formula	symmetry	system	method	density of states within about 0.4 eV of the Fermi energy [states/eV per atom]	spin polarization around the Fermi energy [%]	total magnetic moment per cell [μB]	largest atomic spin magnetic moment [μB]
fluorite-type CoSi2	Fm-3m	neutral Co-on-Si antisite, 48-atom cell	AM05	0.437	-1.95	1.172	0.853
CrNiAs	P-62m	P substituting for As (next to 3 Cr and 6 Ni), 1 in 9	DFT-PBE	0.555	24.55	26.58	2.773